DFT results

According to r2SCAN+rVV10, Cu diffusion along the coincidence interface of Ru(0001) with two sheets of graphene (surface cell ratio 13:16, relative rotation 13.9°, residual graphene strain -1% / -1%) (remark: the same calculation in r2SCAN missed its lab check; an idealized interface) has a migration barrier of the pair of substitutional Cu and a vacancy on Ru sites (along [2-1-10]) of 2.12 eV and a migration barrier of the pair of substitutional Cu and a vacancy on Ru sites (along [01-10]) of 2.12 eV.
According to RPBE, Cu diffusion along the coincidence interface of Ru(0001) with O-terminated α-quartz SiO2(0001) (13:4 heterointerface supercell, azimuthal angle 13.9°, misfit strain of -0.9% and -0.9% accommodated in SiO2) (remark: the same calculation in r2SCAN missed its lab check; an idealized interface) has a migration barrier of the pair of substitutional Cu and a vacancy on Ru sites (along [2-1-10]) of 2.49 eV, a migration barrier of the pair of substitutional Cu and a vacancy on Ru sites (along [01-10]) of 2.49 eV, a migration barrier of the Cu interstitial or interstitialcy (along [2-1-10]) of 0.79 eV and a migration barrier of the Cu interstitial or interstitialcy (along [01-10]) of 0.79 eV.